- CaGa3Si (I4mm), (213) surface: r2SCAN surface formation energy 0.65 J/m²